First-principles data

Formula, Space group, System, Theory, Remark, Result
monoclinic Re₂WZrN₆, C2, -, r2SCAN, -, ΔE_f -0.8 eV/atom
orthorhombic GaGeAs, Pmn2₁, -, r2SCAN+rVV10, -, V/N 23 Å³/atom
tetragonal In₅AuTe₈, P-42m, temperature: 300, r2SCAN+rVV10, -, "max. principal κ_L (300 K, BTE, r2SCAN) 0.89 W/(m K); κ_L (avg., isotopically pure, 300 K, r2SCAN-BTE) 0.74 W/(m K); four-phonon scattering rate of heat-carrying phonons normalized to their total rate at 300 K (Boltzmann equation, r2SCAN functional) 21.9 %; phonon mean free path at 50% cumulative lattice thermal conductivity at 300 K (BTE, r2SCAN) 9.3 nm; lattice thermal conductivity κ_a at 300 K from r2SCAN BTE calculations 0.89 W/(m K); phonon thermal conductivity along b at 300 K from r²SCAN Boltzmann transport calculations 0.89 W/(m K)"
ZnGa2GeAs4, I-42m, carriers: electrons, "full matrix elements in PBEsol, on HSE06's bands", -, electron mobility μ_e (full matrix elements) 16000 cm2/V·s
orthorhombic Al₂Ca₃Sb₄, Pnnm, "temperature: 900, bands: hse06, carriers: holes, doping: 19", "AMSET without the carriers' screening of phonons (r2SCAN's bands fitted to HSE06's, with spin-orbit coupling)", -, "p-type carrier mobility at 900 K computed with AMSET 35 cm2/V·s; μ_h (AMSET, 900 K, second-best axis) 23 cm2/V·s; relative contribution of polar optical phonons to hole scattering in the pure crystal at 900 K 98 %; polar optical phonon scattering rate of holes in the pure crystal at 900 K 151.4 per ps; AMSET carrier mobility at a p-type doping level of 10¹⁹ cm⁻³ and T = 900 K 31 cm2/V·s; AMSET electrical conductivity at 900 K for a hole concentration of 10¹⁹ cm⁻³ 52 S/cm"
monoclinic TaHfO₃N, P2₁, -, r2SCANh, -, ΔE_f -3.0 eV/atom
trigonal Ti₃Mg₂O₈, P31c, -, r2SCANh, -, computed band-gap energy 4.3 eV
YTaRu4Sn2, I41/amd, -, r2SCAN, -, magnetization M 0.0 μB/atom
tetragonal Bi₂O₂Te (bismuth oxytelluride), I4/mmm, -, r2SCAN+rVV10, -, ΔE_f -1.0 eV/atom
monoclinic Ca₂SrBa₂Ge₂N₆, C2/m, -, r2SCAN, -, V/N 18 Å³/atom
Mo2Tc, P-3m1, (21-32) surface, r2SCAN+rVV10, -, work function 4.3 eV
monoclinic W₄Zn₄Na₂SiO₁₆F₆, C2/m, -, r2SCANh, -, computed band-gap energy 4.4 eV
tetragonal Lu₂PSe, I4₁/amd, -, r2SCAN+rVV10, -, V/N 21 Å³/atom
monoclinic Cu₂Te (cuprous telluride), C2/m, -, r2SCAN, -, V/N 20 Å³/atom
V6AlAs, F4132, -, r2SCAN, the magnetic order is undecided, maximum local moment m_max 0.07 μB; magnetization 0.06 T; magnitude of the spin polarisation of the Fermi-level density of states 13 %; energy change from FM to the most stable non-FM ordering 0.0 meV per magnetic atom
orthorhombic VUO₅, Pbcm, temperature: 300, "Boltzmann equation in PET-OMat, on a structure that the potential relaxed and DFT didn't", -, "direction-averaged lattice thermal conductivity at 300 K from the phonon BTE with a machine-learning interatomic potential 2.36 W/(m K); BTE-calculated κ_latt in the direction of easiest heat flow at 300 K (ML interatomic potential) 2.73 W/(m K); lowest principal lattice thermal conductivity (LTC) at 300 K from a phonon BTE calculation with a machine learning potential (MLP) 1.91 W/(m K); ratio of largest to smallest principal lattice thermal conductivity at 300 K from the phonon Boltzmann equation with a machine-learnt potential 1.43; κ_L,avg (300 K, isotopically pure, BTE, MLIP) 2.37 W/(m K); MLIP-BTE average phonon linewidth normalized by frequency at 300 K 6.02 %"
orthorhombic Pd₆Ba₅, Cmmm, -, r2SCAN, -, K_0 38 GPa
orthorhombic BiSbS₃, Pnma, -, r2SCAN+rVV10, -, mass per unit volume 5.71 g cm⁻³; energy relative to competing phases 1 meV atom⁻¹; cohesive energy per atom 3.28 eV/atom
Mn3FeGe4, R3, -, r2SCAN, the magnetic order is undecided, magnetization M 1.2 μB/atom
monoclinic Mo₈Si₁₅, C2/m, -, r2SCAN, -, ΔE_f -0.4 eV/atom
orthorhombic Ba₂Ge, Pnma, (001) face, r2SCAN, -, VBM depth below vacuum 2.0 eV
hexagonal Ta₂AlLiO₅, P-6c2, -, r2SCAN, -, magnetization M 0.0 μB/atom
trigonal CdBiI₂, P-3m1, temperature: 300, r2SCAN+rVV10, -, "max. principal κ_L (300 K, BTE, r2SCAN) 1.25 W/(m K); κ_L (avg., isotopically pure, 300 K, r2SCAN-BTE) 0.92 W/(m K); four-phonon scattering rate of heat-carrying phonons normalized to their total rate at 300 K (Boltzmann equation, r2SCAN functional) 13.0 %; phonon mean free path at 50% cumulative lattice thermal conductivity at 300 K (BTE, r2SCAN) 10.6 nm; lattice thermal conductivity κ_a at 300 K from r2SCAN BTE calculations 1.25 W/(m K); phonon thermal conductivity along b at 300 K from r²SCAN Boltzmann transport calculations 1.25 W/(m K)"
monoclinic Se₅S, P2/c, -, r2SCAN, -, K_0 11 GPa